Calculated properties

Calculations on the Si-C pair (SiHf–CO) in polar orthorhombic hafnia (Pca2$_{1}$) (charge -2, at a 4-fold site of O, C1 symmetry, local vibrational mode: the highest of 2, mainly a stretch of Si-C) with r²SCAN yield a fractional contribution of the defect's carbon atom to the kinetic energy of the mode of 0.76 and a fractional contribution of the defect's silicon atom to the kinetic energy of the mode of 0.11.
With r²SCAN, we obtain for the Te-N pair (TeAs–NAs) in zinc-blende gallium(III) arsenide (F-43m) (charge +1, Cs symmetry, local vibrational mode: the highest of 3, mainly a stretch of Ga-N) a fractional contribution of the defect's nitrogen atom to the kinetic energy of the mode of 0.94, a fraction of the mode's kinetic energy on a Ga atom 2.03 Å from the defect's N atom of 0.04 and a vibration angle of the defect's N atom from a ⟨111⟩ direction of 10 deg.